DFT results

Q: What does r²SCAN+rVV10 give for the reaction O-H* + MoCl5 → O-MoCl4* + HCl at a full inhibitor layer of dichlorodimethylsilane (bound by SiMe2Cl2 + H* → SiC2H6Cl* + HCl; 2.8 per nm²) on amorphous SiO<sub>2</sub> with 4.1 OH/nm² (1.45 nm² supercell) (remark: one patch of a glass that a learned potential made; the slab has a lower form)?
A: The partial charge of the reacting Mo atom at the transition state from Bader analysis is 2.23 e and the partial charge of the reacting Cl atom at the transition state from Bader analysis is -0.57 e.

Task: estimate the rev-vdW-DF2 result for adsorbed CO<sub>2</sub> on Al/Sc-terminated Al<sub>3</sub>Sc(111) (remark: this method missed its lab check).
Answer: surface binding energy of the adsorbate, E<sub>b</sub> (negative if bound) -1.23 eV and ΔE<sub>form</sub> with H<sub>2</sub>O, CH<sub>4</sub> and H<sub>2</sub> gases as the energy reference 0.75 eV

Task: estimate the r²SCAN result for the O-site N dopant in a-InGaZnO<sub>4</sub> (O site whose first coordination shell was Ga, Ga, Zn and In at 1.88, 1.96, 2.08 and 2.28 Å, respectively) (remark: a learned potential made the glass; not checked against measurements, and a related check on crystals missed; a single hole may be bound too weakly; one site in one model).
Answer: effective electron correlation energy (U) -0.28 eV

Q: What does r²SCAN+SOC + Boltzmann transport with a constant relaxation time give for LuRuB<sub>2</sub> in Pnma (relaxed using the r2SCAN functional, b the shortest axis and c the longest) (remark: the same calculation in r2SCAN missed its lab check on Hall coefficients for a constant mean free path)?
A: The ordinary Hall coefficient R<sub>0</sub> at 295 K in a weak field parallel to a (negative for electron-like carriers) is 3.71 ×10⁻¹⁰ m³/C, the ordinary R<sub>H</sub> at 295 K (H ∥ b, low-field limit, negative if electron-like) is 6.97 ×10⁻¹⁰ m³/C, the 295 K low-field ordinary Hall coefficient (B along c, electrons negative, holes positive) is 4.84 ×10⁻¹⁰ m³/C and the ordinary ⟨R<sub>H</sub>⟩ (295 K, B → 0, orientation average) is 5.17 ×10⁻¹⁰ m³/C.

Task: estimate the LAK result for PdAl in P213 (r2SCAN structure).
Answer: ρ₀λ figure of merit in the constant-mean-free-path approximation 18.1 ×10⁻¹⁶ Ω m²

Q: What does HSE give for interstitial hydrogen near the interface between amorphous Al<sub>2</sub>O<sub>3</sub> and the underlying amorphous InGa<sub>3</sub>Zn<sub>2</sub>O<sub>8</sub> (5.7 Å from interface 2 in a-Al<sub>2</sub>O<sub>3</sub>, bonded to 1 O for q = +1 and to 2 Al for q = -1) (remark: one site in one model; one charge is only metastable; its depth differs with its charge; this method missed its lab check)?
A: The thermodynamic charge-state transition energy (+1/-1) measured from the valence band top of amorphous InGa<sub>3</sub>Zn<sub>2</sub>O<sub>8</sub> is 3.89 eV, the CTL (+1/-1) depth below the a-InGa<sub>3</sub>Zn<sub>2</sub>O<sub>8</sub> CBM is -1.03 eV, the thermodynamic charge-state transition energy (+1/-1) measured from the valence band top of amorphous Al<sub>2</sub>O<sub>3</sub> is 3.62 eV and the CTL (+1/-1) depth below the a-Al<sub>2</sub>O<sub>3</sub> CBM is 1.82 eV.

Q: What does PBE0-D3(BJ) on r²SCAN+rVV10 geometries give for one H2 molecule in amorphous HfO<sub>2</sub> network (most stable site in a single supercell, center 2.41 Å from the nearest unperturbed host atom, shortest guest–host distance d(H–O) = 2.20 Å) (remark: not checked against measurements; a learned potential made the glass; for the intact gas, which may also react with the glass)?
A: The E<sub>sol</sub> (vs. free gas, < 0 if bound) is -0.08 eV.

Task: estimate the r²SCAN+SOC result for La<sub>3</sub>V<sub>2</sub>N<sub>6</sub> in I4/mmm (structure optimized with r2SCAN).
Answer: ballistic-limit conductance per cross-sectional area, current crossing the (001) plane 0.0653 ×10¹⁵ S/m², ballistic-limit conductance per cross-sectional area, current crossing the (100) plane 0.284 ×10¹⁵ S/m², ballistic-limit conductance per cross-sectional area, current crossing the (110) plane 0.301 ×10¹⁵ S/m², ballistic-limit conductance per cross-sectional area, current crossing the (101) plane 0.279 ×10¹⁵ S/m² and ballistic-limit conductance per cross-sectional area, current crossing the (111) plane 0.298 ×10¹⁵ S/m²

Task: estimate the B2GP-PLYP-D3(BJ)//ωB97X-D3(BJ) result for the gas-phase dissociative electron attachment e⁻ + HCOOH → O2CH⁻ + H (parent molecule: formic acid) (remark: not checked against measurements).
Answer: thermodynamic threshold energy at 0 K 1.17 eV

Task: estimate the a collision-limit estimate on r²SCAN-D4//PBE0-D3(BJ) result for the gas-phase reaction NHI2 → NHI + I (remark: not checked against measurements).
Answer: log10 k<sub>∞</sub> (s⁻¹), upper bound, 200 °C 3.4, log10 k<sub>∞</sub> (s⁻¹), upper bound, 300 °C 5.7 and log10 k<sub>∞</sub> (s⁻¹), upper bound, 400 °C 7.2

Task: estimate the GGA-PBEsol result for the band of the rock of SiH3 bonded to Si (mixed with the motion of the slab's own bonds; 2 modes per cell) at the reacting site after the step SiH4(g) → SiH3* + H* (at two bonded surface atoms (bare Si and bare Si)) on otherwise H-passivated (110) surface of Si (cell area 1.3 nm²) (remark: not checked against measurements; the product may have lower forms).
Answer: integrated IR absorption intensity per cell, polarised along the surface normal 0.9 km/mol

Q: What does PBE0-D3(BJ)//ωB97X-D3(BJ) give for the reaction ScHCl<sub>2</sub>(g) → ScCl<sub>2</sub>(g) + H(g) (remark: not checked against measurements)?
A: The BDE at 0 K is 2.94 eV.

Task: estimate the HSE06 ΔSCF on r²SCAN geometries result for a Ga atom (neighbours O at 1.82, 1.85, 1.87 and 1.88 Å; nearest metal In at 3.04 Å) in amorphous In-Ga-Zn-O (In:Ga:Zn = 3:2:1) (melt-quench model no. 1, without defects) (remark: not checked against measurements; a learned potential made the glass).
Answer: Ga 2p core-level shift (CLS) from the mean Ga binding energy in the pristine film -0.01 eV

Task: estimate the r²SCAN+rVV10 result for wz-GaN with a cation-site B concentration of 8.33% ((0001) epitaxial film, +1% biaxial strain, alloy modeled by one Ga<sub>44</sub>B<sub>4</sub>N<sub>48</sub> SQS).
Answer: mass density ρ 5.986 g/cc, effective polar optical phonon frequency in the plane normal to c 552 cm⁻¹ and effective polar phonon frequency parallel to c 532 cm⁻¹

Q: What does ωB97M-V without VV10//ωB97X-D3(BJ) give for gaseous GaHMeCl (name: chlorohydrido(methyl)gallium) (remark: not checked against measurements)?
A: The isotropic static electronic polarizability is 8.40 Å^3.

Task: estimate the HSE result for interstitial Ta in alpha-Al2O3 in R-3c (remark: a lower state may be missing; spin-orbit coupling matters here, and is left out; less sure for a partly filled d or f shell; the host's gap may be too narrow; this method missed its lab check).
Answer: (+/3+) thermodynamic transition level above the valence band edge 5.25 eV, (+/3+) thermodynamic transition level below the conduction band edge 2.86 eV, (0/+) thermodynamic transition level above the valence band edge 7.02 eV, (0/+) thermodynamic transition level below the conduction band edge 1.09 eV, (2-/0) thermodynamic transition level above the valence band edge 7.13 eV and (2-/0) thermodynamic transition level below the conduction band edge 0.98 eV

Q: What does r²SCAN-D4//ωB97X-D3(BJ) give for the gas-phase dissociative ionization e⁻ + SeEtF → SeF + C2H5⁺ + 2 e⁻ (remark: not checked against measurements)?
A: The thermodynamic threshold energy at 0 K is 10.81 eV.

Task: estimate the r²SCAN result for a Ga atom (bonded to 5 O; 2.70 Å from the defect) at interstitial H (charge -1; as a hydroxyl; nearest metals Ga at 2.5 Å, Ga at 2.5 Å, Ga at 2.6 Å, Ga at 2.7 Å and Ga at 2.7 Å) in amorphous form of Ga<sub>2</sub>O<sub>3</sub> (remark: not checked against measurements; a learned potential made the glass; metals trap two of the electrons, and in HSE06 such forms are almost never as stable as charge +1; includes a lasting rearrangement of the glass; without the cell's charged background, about 0.2 eV higher per unit of positive charge; with the core hole its sign may differ).
Answer: Ga 1s BE shift (initial state only) vs. mean Ga BE of the defect-free film 0.04 eV and Ga 1s BE shift (initial state only, same atom, defective minus pristine) 0.11 eV

Q: What does r²SCAN-D4//ωB97X-D3(BJ) give for electron-impact dissociative attachment of RhCl2(OH) gas forming RhCl(OH) and Cl⁻ (remark: not checked against measurements; a ground state's spin is unsure)?
A: The thermodynamic threshold energy at 0 K is -0.86 eV.

Q: What does r²SCAN give for an unsupported 0.83-nm-thick nanosheet with (100) faces, made of IrSi in Pnma (9 atomic planes, both surfaces ending in Si 1.00 Å above the adjacent Ir plane as cut)?
A: The Fermi-level DOS per atom is 0.507 states/(eV atom).

Task: estimate the r²SCAN+rVV10 result for Ru adatom on free-standing 1H-WSe<sub>2</sub> monolayer with a WSe_3 vacancy cut from the upper face, one W removed with three of its Se neighbours (landing site for approach from below) (remark: this method missed its lab check).
Answer: height relative to the layer mid-plane (negative below) -0.20 Å

Q: What does GGA-PBEsol give for the band of the scissor of OH2 bonded to Al (the lower in wavenumber of 2 such; 2 modes per cell) on AlN(0001) with H<sub>2</sub>O on one quarter of the topmost Al atoms and OH on all the others (cell area 1.0 nm²) (remark: not checked against measurements; the slab has an unscreened polarization field; rough, from few k-points)?
A: The absolute IR intensity A per cell (E ∥ surface, both directions summed) is 58 km/mol.

Task: estimate the rev-vdW-DF2 result for Nb_Mo–H_ad defect pair in a free-standing trigonal-prismatic (2H) MoSe<sub>2</sub> monolayer (remark: the same atoms are lower as another defect; not checked against measurements).
Answer: pairing energy (positive = bound) for neutral pair from neutral constituents 1.29 eV

Task: estimate the ωB97X-D3(BJ) result for gaseous La(NH2)2⁻ (singlet, anion of: diamidolanthanum).
Answer: energy of zero-point vibrations 1.257 eV, harmonic frequency of the softest vibrational mode 88 cm⁻¹ and highest normal-mode frequency (harmonic) 3594 cm⁻¹

Q: What does r²SCAN+rVV10 give for monoclinic (P21/c) ZrO2 with Ge on 6.25% of the cation sites (clamped to the polar phase's (001) plane at +1% biaxial strain, in its own lowest orientation, one quasi-random Zr30Ge2O64 cell)?
A: The average effective coordination number of Ge is 5.6, the d<sub>mean</sub>(Ge), bond length is 1.919 Å, the average effective coordination number of Zr is 6.5, the d<sub>mean</sub>(Zr), bond length is 2.128 Å, the average effective coordination number of O is 3.3 and the d<sub>mean</sub>(O), bond length is 2.112 Å.

Q: What does r²SCAN give for W in Im-3m ((112)[-1-11] shear loading, all other σ<sub>ij</sub> = 0)?
A: The change in volume when sheared to 1.4% strain is 0.0 %, the change in volume when sheared to 3.5% strain is 0.0 %, the change in volume when sheared to 7% strain is 0.2 %, the change in volume when sheared to 10.5% strain is 0.4 %, the change in volume when sheared to 14% strain is 0.7 % and the change in volume when sheared to 17.5% strain is 1.1 %.

Q: What does transition-state theory on CCSD(T)//PBE0-D3(BJ) give for the gas-phase reaction InMe3 + HF → InMe2F + CH4 (remark: not checked against measurements; the barrier from the reactants' complex may be much higher)?
A: The common logarithm of the pseudo-unimolecular rate constant in s⁻¹ at 200 °C with the co-reactant at 100 Pa is 2.0, the common logarithm of the pseudo-unimolecular rate constant in s⁻¹ at 300 °C with the co-reactant at 100 Pa is 2.2 and the common logarithm of the pseudo-unimolecular rate constant in s⁻¹ at 400 °C with the co-reactant at 100 Pa is 2.4.

Q: What does r²SCAN+rVV10 give for a freestanding (001)-oriented antipolar Pbca ZrO<sub>2</sub> thin film with a thickness of 6 cation layers (clean surfaces, biaxial strain ε = -1.5%, indices of the 10.1 × 5.3 × 5.1 Å bulk cell) (remark: this method missed its lab check)?
A: The bulk-referenced out-of-plane strain between cation planes 1 and 2 (labeled from the surface, two-face average) is -1.3 %, the bulk-referenced out-of-plane strain between cation planes 2 and 3 (labeled from the surface, two-face average) is 0.1 % and the bulk-referenced out-of-plane strain between cation planes 3 and 4 (labeled from the surface, two-face average) is -0.1 %.

Task: estimate the PBE0-D3(BJ)/SMD//B3LYP-D4 result for the aqueous cleavage of the Si-N bond of Si(NH2)3-NHSi(NH2)3 (a cluster model of silicon nitride) by HF (3 further explicit waters, etchant at 1 mol/L, associative path) (remark: this method missed its lab check).
Answer: ΔG(TS4) vs. separated reactants (Si–N cleavage, 25 °C) -23.0 kJ mol⁻¹ and Gibbs free energy of the product complex relative to the separated reactants at 25 °C -76.9 kJ mol⁻¹

Task: estimate the transition-state theory on rev-vdW-DF2//r²SCAN+rVV10 result for diethylzinc adsorbed on clean (100)-oriented TiN surface (1.16 nm² supercell, gas pressure 10 Pa) (remark: not checked against measurements).
Answer: log10 of the equilibrium fractional coverage of the molecular (non-dissociated) precursor state at 250 °C, ignoring its reactions -5.0

Q: What does ωB97M-V//ωB97X-D3(BJ) give for the reaction Ru(CO)<sub>4</sub>(N<sub>2</sub>)⁺(g) → Ru(CO)<sub>4</sub>⁺(g) + N<sub>2</sub>(g) (remark: not checked against measurements; far from the other functionals)?
A: The dissociation energy D_0 is 0.34 eV.

Q: What does HSE give for interstitial Li in rutile GeO2 in P42/mnm (remark: a lower state may be missing; this method missed its lab check)?
A: The most positive thermodynamically stable charge state is 1 e and the lowest stable charge state is 0.00 e.